O6PtSbZn in P-31c, no. 163; r2SCAN; resistivity × MFP, worst axis: 47.5 ×10⁻¹⁶ Ω m²; spin polarization P of the electric current: -98 %
CrIn3Ti4 in P4/mmm, no. 123; r2SCAN; resistivity × MFP, worst axis: 49.2 ×10⁻¹⁶ Ω m²; spin polarization P of the electric current: 13 %
Al2Cu4Mg3 in C2/m, no. 12; r2SCAN; resistivity × MFP, worst axis: 18.6 ×10⁻¹⁶ Ω m²
MnMoNb4 in P4/mmm, no. 123; r2SCAN; resistivity × MFP, worst axis: 16.1 ×10⁻¹⁶ Ω m²
Co3La6Te in P21/m, no. 11; r2SCAN; resistivity × MFP, worst axis: 62.1 ×10⁻¹⁶ Ω m²
CaYPd6 in P4/mmm; r2SCAN; resistivity × MFP, worst axis: 14.0 ×10⁻¹⁶ Ω m²
AsCrO6Rh in P-31c, no. 163; r2SCAN+U; resistivity × MFP, worst axis: 45.0 ×10⁻¹⁶ Ω m²; spin polarization P of the electric current: 100 %
Cu2GaS4Sr in I-42m, no. 121; r2SCAN; resistivity × MFP, worst axis: 497 ×10⁻¹⁶ Ω m²
Ga3Pt7 in C2/m, no. 12; r2SCAN; resistivity × MFP, worst axis: 33.3 ×10⁻¹⁶ Ω m²
MgPd4Zr3 in I4/mmm, no. 139; r2SCAN; resistivity × MFP, worst axis: 13.8 ×10⁻¹⁶ Ω m²
AuCa3Ge2Sn3 in P-62m, no. 189; r2SCAN; resistivity × MFP, worst axis: 21.3 ×10⁻¹⁶ Ω m²
Gd5OSn3 in I4/mcm, no. 140; r2SCAN; resistivity × MFP, worst axis: 132 ×10⁻¹⁶ Ω m²; spin polarization P of the electric current: 100 %